First-principles data

SrPd2Ga (space group C2/m) by HSE => DOS within ~0.4 eV of EF 0.330 states/eV per atom
YRu6As4 (space group P-6m2, No. 187), Si substituting for As (Si_As) (9-fold site), 1 out of 12 by r²SCAN => DOS within ~0.4 eV of EF 0.546 states/eV per atom
Bi5Sb7, (010)-oriented film, ~13 Å slab cut parallel to {11-20} of the hexagonal parent structure, with As occupying the outermost Sb sites by r²SCAN => electron affinity 4.25 eV
Co4Zn (space group I4/m, No. 87) by MACE-MPA-0 (machine-learned potential) => bulk modulus B0 171 GPa
Au6In (space group P4/mmm, No. 123), Mg substituting for In (Mg_In), 1 out of 4 by r²SCAN (remark: doubtful: the k-mesh, or the interpolation on it, may be too coarse) => DOS within ~0.4 eV of EF 0.294 states/eV per atom
Ba2LaTaO6 (space group R-3, No. 148), Mn substituting for Ta (Mn_Ta), 1 out of 4 by GGA-PBEsol => total spin magnetic moment of the cell 2 μ_B, maximum site-projected spin moment 1.846 μ_B
SbTeBr (space group P3m1, No. 156), 2D sheet, 5-layer by HSE06+D3(BJ) (remark: doubtful) => E_vac − EF 6.77 eV
AgCuHgSiSe4 (space group I-4, No. 82), Cd substituting for Hg (Cd_Hg), 1 out of 4 by GGA-PBEsol => computed ε(lowest unoccupied) − ε(highest occupied) 0.000 eV
CuB2SnO6 (space group P-1, No. 2), F substituting for O (F_O) (site 1 of 3), 1 out of 18 by DD-RSH-CAM => computed ε(lowest unoccupied) − ε(highest occupied) 2.668 eV, total spin magnetic moment of the cell 2 μ_B, maximum site-projected spin moment 0.915 μ_B
Y2Sc2In3N7 (space group R3m, No. 160) by r2SCAN+rVV10 => computed largest energy gap near the Fermi level 1.500 eV, computed ε(lowest unoccupied) − ε(highest occupied) 1.500 eV
ScZrTiNbC4 (space group Imma, No. 74) by HSE => V/N 11.5 Å³/atom
Fe2CoNi (11-20) (space group R3m, No. 160), d_slab = 4.9 Å by r2SCAN+rVV10 (remark: doubtful: the cells may differ in a second way, such as a distortion that only some of them made, so their differences needn't come from the stated change) => E_vac − EF 4.27 eV
CaZr4Zn5 (110) (space group P4/mmm, No. 123), d_slab = 9.5 Å by HSEsol (remark: doubtful: it includes the strain energy of another functional's geometry) => surface formation energy 1.59 J/m2
LaPdGeN (space group P4/nmm), (100) surface, 5.9 Å film by GGA-PBEsol => E_vac − EF 3.12 eV
Nb4AlC2P (space group P-6m2) by r2SCAN+SOC => formation energy from the elements -0.76 eV/atom
Sn3TeSe8 (space group R-3m, No. 166) by DFT-LDA (remark: doubtful: it includes the strain energy of another functional's geometry) => formation energy from the elements -0.23 eV/atom